DFT results

formula & symmetry & theory & result \\
\hline
orthorhombic Sn$_{3}$InNb$_{10}$Ta$_{2}$ & Pmmm & DFT (r2SCAN) & volume 19 A^3/atom \\
monoclinic MgLiKBr$_{4}$ & P2$_{1}$/m & r2SCAN+rVV10 & electron DOS mass m$_{de}$ 0.36 mₑ; effective density of states in the conduction band at room temperature 5.5e+18 cm⁻³; energy of the next conduction band above the lowest one 1.20 eV; valence-band hole effective mass 1.6 mₑ; valence-band density-of-states effective mass 3.1 mₑ; VB effective density of states at room temperature 1.4e+20 cm⁻³ \\
BiZn2IrO8 & Cmmm & DFT (r2SCAN) & occupation n_5d per Ir atom 5.9; centroid of the occupied Ir 5d PDOS (E$_{F}$ = 0) -5.60 eV; occupation n_2p per O atom 4.9; centroid of the occupied O 2p PDOS (E$_{F}$ = 0) -3.20 eV \\
tetragonal CuAg$_{2}$SiTe$_{4}$ & I-4 & r2SCAN+rVV10 & volume 28 A^3/atom \\
hexagonal Ga$_{3}$RhRu$_{2}$Sc$_{3}$ & P-62m & DFT (r2SCAN) & imaginary part of the interband dielectric function at 3 eV 15; imaginary part of the interband dielectric function at 5 eV 11 \\
orthorhombic NiCa & Cmcm & DFT (r2SCAN) & main component V$_{zz}$ of the EFG tensor at Ca -1.77 ×10²¹ V/m²; electric field gradient asymmetry η at the calcium nucleus 0.76; Ca quadrupolar coupling magnitude 1.74 MHz; position of the highest-frequency peak in the calcium NQR spectrum 0.350 MHz; main component V$_{zz}$ of the EFG tensor at Ni 2.79 ×10²¹ V/m²; electric field gradient asymmetry η at the nickel nucleus 0.04 \\
trigonal ordered Ba$_{0.5}$Ca$_{0.5}$Al$_{2}$O$_{4}$ & P-31m & DFT (r2SCAN) & enthalpy of formation -3.3 eV/atom \\
In3Ga4Ge2 & P-62m & DFT (r2SCAN) & stiffness coefficient c$_{11}$ 68.3 GPa; stiffness coefficient c$_{12}$ 48.1 GPa; stiffness coefficient c$_{13}$ 47.3 GPa; stiffness coefficient c$_{33}$ 67.6 GPa; stiffness coefficient c$_{44}$ 11.6 GPa \\
tetragonal TlPd$_{6}$Sc & P4/mmm & DFT (r2SCAN) & imaginary part of the interband dielectric function at 3 eV 15; imaginary part of the interband dielectric function at 5 eV 6.3 \\
rhombohedral ScAgS$_{2}$ & R-3m & DFT (r2SCAN) & calculated direct band gap 2.15 eV \\
Mg14SiBi & P-6m2 & DFT (r2SCAN) & avg. Bader vol. (Mg) 12.6 Å³; avg. Bader vol. (Si) 48.6 Å³; avg. Bader vol. (Bi) 52.0 Å³ \\
monoclinic Fe$_{2}$FrCl$_{6}$ & C2 & r2SCAN+U+rVV10 shifted to the HSE06 gap & static index of refraction (electronic only) 1.74; electronic part of the relative permittivity (ε$_{el}$) 3.02; RI at 589 nm 1.80; long-wavelength Δn 0.030; 589 nm birefringence 0.052; direct absorption edge (α = 1 μm⁻¹) 2.59 eV \\